Computed values

Formula & Case & Theory & Remark & Result \\
\hline
a Ga dangling bond (backed by three N) near the interface of SiO2 on the polar faces of GaN & 0.7 Å into the GaN from interface 1, the Ga face, (0001), of GaN against SiO2 & HSE06 hybrid DFT & one site in one model; one charge is only metastable; this method failed its lab check on Si and SiC & vertical transition level relative to the valence band maximum of GaN, q = -1 → 0 2.95 eV; structural relaxation energy after vertical charging, q = -1 to q = 0 0.81 eV; offset ΔQ of the potential energy minima in the configuration coordinate diagram, 0/-1 3.0 amu^½ Å \\
a Ga vacancy near the interface of Al2O3 on GaN(0001) & 6.1 Å into the GaN from interface 1, the Ga face, (0001), of GaN against Al2O3, at a site bonded to 4 N & HSE06 hybrid DFT & one site in one model; this method missed its lab check & vertical transition level relative to the valence band maximum of GaN, q = -1 → -2 2.47 eV; structural relaxation energy after vertical charging, q = -1 to q = -2 0.63 eV; vertical transition level relative to the valence band maximum of GaN, q = -2 → -1 1.29 eV; structural relaxation energy after vertical charging, q = -2 to q = -1 0.55 eV; offset ΔQ of the potential energy minima in the configuration coordinate diagram, -1/-2 1.9 amu^½ Å \\
near-interface V_N in a pseudomorphic Al0.25Ga0.75N/GaN(0001) heterostructure & 4.1 Å into the Al0.25Ga0.75N from interface 2, the N face, (000-1), of GaN against Al0.25Ga0.75N, at a site bonded to 1 Al + 3 Ga & HSE06 hybrid DFT & one site in one model; a metastable level; this method missed its lab check & vertical transition level relative to the valence band maximum of GaN, q = +3 → +2 1.48 eV; structural relaxation energy after vertical charging, q = +3 to q = +2 1.02 eV; vertical transition level relative to the valence band maximum of GaN, q = +2 → +3 -0.36 eV; structural relaxation energy after vertical charging, q = +2 to q = +3 0.82 eV; offset ΔQ of the potential energy minima in the configuration coordinate diagram, +3/+2 3.9 amu^½ Å \\